First-principles data

η-Ni3Ti in P63/mmc / DFT (PBEsol) / mean density of states in a window of roughly ±0.4 eV centred on EF 0.287 states/eV per atom
monoclinic O8TiV3 in Cm, point defect Va_V^{×} (11-fold site), 36 atoms/cell / DFT (PBE) / mean density of states in a window of roughly ±0.4 eV centred on EF 0.276 states/eV per atom / spin polarization around the Fermi energy 67.21 % / net μ_spin per cell 3.999 Bohr magnetons / highest spin moment of any atom 0.904 Bohr magnetons
cubic Be4S3Se in P-43m / DFT (PBE) / static dielectric constant ε0 7
B1 magnesia, point defect V_Mg^{×}, 54 atoms/cell / DFT (r2SCAN) / net μ_spin per cell 2 Bohr magnetons / highest spin moment of any atom 0.200 Bohr magnetons
monoclinic CsS2Sb in P21/c, point defect Cl_S (6-fold site), x_Cl = 12.5% / mBJ / net μ_spin per cell 1 Bohr magnetons / highest spin moment of any atom 0.331 Bohr magnetons
trigonal MoSe2Te2Ti in P3m1, point defect Te_Se^{×} (next to 3 Mo), 24 atoms/cell / r²SCAN+rVV10 / mean density of states in a window of roughly ±0.4 eV centred on EF 0.362 states/eV per atom
monoclinic AlGa2In2P5 in Cm, point defect Pb_In (site 1 of 2), 1 in every 6 substituted / DFT (PBEsol) / substitution energy E_sub 1.7 eV
(010)-oriented orthorhombic B2CoNi surface in Pmc21, t_film = 7.8 Å / PET-OMat-S (machine-learned potential) / surface energy σ 2.2 J/m²